First-principles data

wurtzite AlN (P63mc), interstitial H, charge +1, C3v symmetry, atom: the defect's H, with 1 N as neighbours by DFT (r2SCAN) -> H···N distance to the nearest acceptor that the N–H bond points toward 2.56 angstrom, N···N separation in the N–H···N contact with the nearest acceptor that the bond faces 3.35 angstrom, θ(N-H...N) to the closest acceptor in front of the N-H bond 135 °